First-principles data

Compound & Space group & Case & Functional & Remark & Result \\
\hline
TiTa3NbC4 & Cm & - & r2SCAN meta-GGA & - & density of electronic states g(E) within roughly 0.4 eV on either side of the Fermi level 0.387 states/eV per atom; ΔE$_{mix}$ vs. I4/m TiNb$_4$C$_4$ and I4/m TiTa$_4$C$_4$ -1.553 meV/atom \\
PtTe & R-3m & - & r2SCAN+SOC & - & density of electronic states g(E) within roughly 0.4 eV on either side of the Fermi level 0.446 states/eV per atom \\
CrFe$_4$Rh & F-43m & - & r2SCAN meta-GGA & - & density of electronic states g(E) within roughly 0.4 eV on either side of the Fermi level 0.935 states/eV per atom; spin polarisation near the Fermi level 40.81 %; highest spin moment of any atom 3.208 μ_B \\
V$_{11}$Fe & C2/m & neutral vanadium vacancy defect ($\mathrm{Va_{V}}$) (site 1 of 5), supercell of 24 atoms & DFT (PBEsol) & - & density of electronic states g(E) within roughly 0.4 eV on either side of the Fermi level 1.350 states/eV per atom \\
MnFe$_3$Ni & R3m & - & DFT (PBEsol) & doubtful & density of electronic states g(E) within roughly 0.4 eV on either side of the Fermi level 1.477 states/eV per atom; spin polarisation near the Fermi level 1.35 %; highest spin moment of any atom 1.334 μ_B \\
Mg$_5$RhIn$_2$ & Amm2 & - & DFT (PBEsol) & - & density of electronic states g(E) within roughly 0.4 eV on either side of the Fermi level 0.314 states/eV per atom; ΔE$_{mix}$ vs. P63/mmc Rh$_3$In and P63/mmc Mg$_3$In -91.90 meV/atom \\
Sc5Sb4Te & I4/m & - & r2SCAN meta-GGA & - & density of electronic states g(E) within roughly 0.4 eV on either side of the Fermi level 0.302 states/eV per atom \\
2H-TaS2 & P63/mmc & - & r2SCAN+rVV10 & - & density of electronic states g(E) within roughly 0.4 eV on either side of the Fermi level 0.611 states/eV per atom \\
SrCa$_2$Cu$_3$O$_6$ & C2/m & - & GAM & - & density of electronic states g(E) within roughly 0.4 eV on either side of the Fermi level 0.263 states/eV per atom; ΔE$_{mix}$ vs. P4/mmm SrCuO$_2$ and P4/mmm CaCuO$_2$ 7.801 meV/atom \\
Ni$_2$Ge (dinickel germanide) & P6$_3$/mmc & molybdenum dopant on a germanium site ($\mathrm{Mo_{Ge}}$), dopant: Mo, 8.33% & DFT-LDA & - & density of electronic states g(E) within roughly 0.4 eV on either side of the Fermi level 0.624 states/eV per atom \\
AuAg$_2$In & P4/mmm & mercury dopant on an indium site ($\mathrm{Hg_{In}}$), 1-in-8 replacement & r2SCAN meta-GGA & - & density of electronic states g(E) within roughly 0.4 eV on either side of the Fermi level 0.304 states/eV per atom \\
YbAgIn$_2$ & Cmcm & - & HSE06 hybrid DFT & - & density of electronic states g(E) within roughly 0.4 eV on either side of the Fermi level 0.280 states/eV per atom \\